Calculated properties

Crystal  Symmetry  Case  Method  Remark  Result
reaction 4/3 AlH3(N(CH3)3)(g) + MoCl4(g) → Mo(s) + 4/3 AlCl3(g) + 4/3 N(CH3)3(g) + 2 H2(g)  -  -  ωB97M-V with measured sublimation enthalpies  this method missed its lab check  change in enthalpy on reaction, ΔH, at 298 K -4.57 eV
h-BN  #194  iridium substituting for boron  r2SCAN+rVV10 with HSE06 band edges  such peaks were too low in GaN  PL peak position for radiative hole capture by the -1 charge state 3.16 eV
Si(001) with a nitrided SiO2 layer  -  Si dangling bond (backed by three Si, a model of the Pb1 centre) near the interface, 0.6 Å from interface 2 on the Si side  TASK  one site in one model; one charge is only metastable; the same calculation in HSE06 failed its lab check  E(+1/0) − E_V, with E_V of Si -0.48 eV
anatase TiO2 with 2 Sc for Ti and 1 O vacancy in 24 formula units  -  lowest arrangement found, stress-free, space group Pmm2, the ideal anatase cell's axes a ≤ b  PBEsol on r2SCAN+rVV10 geometries  not checked against measurements  average a-axis dynamical effective charge of oxygen -3.21 e; mean oxygen dynamical effective charge along the b axis -3.04 e; average dynamical effective charge of oxygen in the c direction -2.79 e
gas-phase protolysis Si(CH3)3(N(CH3)2) + HI → SiI(CH3)3 + HN(CH3)2  -  -  PW6B95-D3(BJ)//ωB97X-D3(BJ)  -  ΔH_rxn at 298 K -43.5 kJ/mol
an adatom of Ti on free-standing monolayer 2H-MoSe2  -  -  HSE06 hybrid DFT  such sites, shapes and spins missed their lab check  total magnetic moment (spin only) in charge state +2 2 μB; separation between the Ti atom and its closest neighbour, Se, for q = +2 2.54 angstrom; perpendicular height of the Ti atom above the sheet's outermost atomic plane for q = +2 1.60 angstrom; Bader charge of the Ti atom in charge state +2 1.36 e; total magnetic moment (spin only) in charge state +1 3 μB; separation between the Ti atom and its closest neighbour, Se, for q = +1 2.57 angstrom
InAs  -  boron substituting for indium  r2SCAN+rVV10  -  net atomic charge of B from Bader analysis, defect charge state 0 0.24 e
TiN(111) covered by 2/3 ML O + 1/3 ML OH, both on the N sites that continue the bulk lattice  -  N atom (bonded to 2 H, and to Ti of the surface) of intact adsorbed NH2, surface coverage 1.08 nm⁻²  r2SCAN on r2SCAN+rVV10 geometries  an idealized termination; at best metastable, as a reacted form is lower; a bond of the surface opens; the hole is probably overscreened in this small cell  Bader charge of N with the core hole (hole charge included) -1.27 e; gain in QTAIM electron population of the adsorbate due to the core hole (exaggerates the charge transfer) 0.58